Calculated properties

## H diffusion along the Σ11 (113)[1-10] symmetric tilt grain boundary in fcc Au
DFT-r2SCAN results
remark: this method missed its lab check
segregation energy from its most stable site in bulk Au (negative if bound): -0.24 eV